HSE06 gives Rb₂SrSnPbSe₄ in #8 (remark: doubtful: it includes the strain energy of another functional's geometry) an energy of mixing from Rb2SrSn2Se4 and Rb2SrPb2Se4 in the C2/m structure of -0.213 meV/atom.